Calculated properties

Formula, Space group, System, Theory, Remark, Result
VTiCSi, "Pmm2, No. 25", "Va(Ti)^{×} (4-fold site), simulation box of 32 atoms", r2SCAN, -, mean radial shift ⟨Δr⟩ of the defect's first neighbours (negative if inward) 0.181 Å; maximum host-atom displacement 0.203 Å
(010)-oriented AgLaCaTe3 surface, "P21/m, No. 11", t_film = 4.3 Å, PBEsol, -, average nearest-neighbor distance 2.869 Å; slab thickness d between the centres of the outermost atoms 3.690 Å; shortest interatomic distance 2.726 Å
CuNb2Si2, "Immm, No. 71", -, WC, doubtful: it includes the strain energy of another functional's geometry, enthalpy of formation -0.54 eV atom⁻¹
Ir2Ti3Si3, "Cmcm, No. 63", "Ru(Ir), substituted fraction x = 1/12", HSE06, doubtful: it includes the strain energy of another functional's geometry, substitution energy E_sub 0.50 eV
(100)-oriented Zn2CdMg2Se5 surface, "I-4m2, No. 119", t_film = 8.2 Å, r2SCAN, -, surface energy 0.44 J/m^2
wurtzite silicon carbide, -, "Se(C), substituted fraction x = 1/36", LDA, -, maximum site-projected spin moment 0.000 μB
Sr3Ba11, "C2/m, No. 12", -, r²SCAN+SOC, -, average DOS within approximately ±0.4 eV of the Fermi level 1.737 states/eV per atom
AlInPSb, "Cc, No. 9", -, HSE06, -, computed E_gap 1.70 eV
Sb2SeTe2, "C2/m, No. 12", -, LDA, doubtful: it includes the strain energy of another functional's geometry, enthalpy of formation -0.12 eV atom⁻¹
Sn3ZrS5Te3, "P3m1, No. 156", "Br(S) (site 1 of 5), substituted fraction x = 1/15", SevenNet-l3i5 (machine-learned potential), doubtful: it includes the strain energy of another functional's geometry, substitution energy E_sub -0.35 eV
V2PtSe6, "C2/m, No. 12", -, rVV10, without LO-TO splitting, highest-frequency Γ mode without LO–TO splitting 297 1/cm
InPdMg3, -, "(001) thin film, ~9 Å thick, indexed on the ordered crystal's axes, outermost In replaced by Tl", HSE06, doubtful, workfunction 3.93 eV
magnesium tungstate, "C2/c, No. 15", -, HSE06+D3, -, average spacing between adjacent layers 6.269 Å
RuCaSrBaO6, "F-43m, No. 216", -, HSEsol, not the ground state; doubtful: the cell and its end members may not have kept one structure, mixing energy relative to Ba2CaRuO6 and Sr2CaRuO6 in the Fm-3m structure 3.052 meV/atom
Ge4Si7C, R3, -, HSE06, -, computed largest gap near E_F 0.723 eV; computed highest occupied to lowest unoccupied eigenvalue gap 0.723 eV
Sr3Bi2S4Te2, R-3m, "neutral S vacancy (next to 6 Sr), 33-atom cell, from the pure elements", HSE06+D3(BJ), doubtful: it includes the strain energy of another functional's geometry, E_form 5.58 eV
MoW2S4Te2, -, 2D form, PBEsol, doubtful, E_vac − E_VBM 4.83 eV
Nb5Ti5Si6, "Cm, No. 8", "V(Si)^{×} (site 1 of 4), simulation box of 48 atoms", LDA, -, average DOS within approximately ±0.4 eV of the Fermi level 0.815 states/eV per atom
(110)-oriented GaRuV surface, "I4mm, No. 107", t_film = 10.6 Å, vdW-DF2, doubtful: it includes the strain energy of another functional's geometry, surface energy 1.01 J/m^2
Fe3Te4, "R-3, No. 148", "S(Te) (3-fold site), substituted fraction x = 1/16", PBEsol+DMFT, -, maximum dynamically screened moment of a d shell in the paramagnetic state 1.618 μB; instantaneous d-shell moment (maximum over sites) 2.291 μB
(100)-oriented In3Se2 surface, "Fdd2, No. 43", t_film = 9.1 Å, r2SCAN, doubtful: it includes the strain energy of another functional's geometry, surface energy 0.25 J/m^2
Ni2Ir8V, "P-1, No. 2", "Pd(Ir) (site 4 of 4), substituted fraction x = 1/24", r2SCAN, -, "a 3.786 Å; cell length b 5.998 Å; unit-cell parameter c 7.054 Å; ⟨d_NN⟩ (dopant site, 12-fold coordination) 2.698 Å; ΔV_atom/V_atom 0.074 %"
(100)-oriented Sn2Ru2Mg surface, "P4/mbm, No. 127", t_film = 7.4 Å, TM, -, workfunction 4.46 eV
(11-20)-oriented CuAg6 surface, "R-3, No. 148", t_film = 3.7 Å, PBEsol, -, average DOS within approximately ±0.2 eV of the Fermi level 0.297 states/eV per atom
(100)-oriented AuBaGe2 surface, "Cmcm, No. 63", t_film = 11.8 Å, PBEsol, -, workfunction 3.39 eV
AgHg2GaSeS3, Cm, -, HSE06, -, m_h* (harmonic average over directions) 0.333 mₑ; mixing energy relative to AgHg2GaSe4 and AgHg2GaS4 in the I-42m structure 3.229 meV/atom
IrMoTaTi, -, "(110) thin film, t ≈ 9 Å, outermost Ir atoms replaced with Co", HSE06, -, computed E_gap 0.00 eV
VCaRbCl6, "P312, No. 149", "Ca(i)^{×}, 27 atoms per supercell, pure elements as reference", SevenNet-0 (machine-learned potential), -, E_form -3.52 eV
(100)-oriented Hg2CdS3 surface, "Imm2, No. 44", t_film = 10.4 Å, r2SCAN, -, surface energy 0.32 J/m^2
PdSrBa2, "Immm, No. 71", "Cd(Pd), 20% Cd-doped", r2SCAN, -, "a 4.717 Å; cell length b 6.244 Å; unit-cell parameter c 13.79 Å; ⟨d_NN⟩ (dopant site, 6-fold coordination) 3.346 Å; ΔV_atom/V_atom 3.670 %"
(110)-oriented rock-salt scandium monoselenide surface, -, t_film = 21.0 Å, HSE06, doubtful: it includes the strain energy of another functional's geometry, surface energy 0.80 J/m^2
magnesium acetylide, -, "(110) thin film, slab thickness of about 14 Å", r2SCAN, -, EA 3.96 eV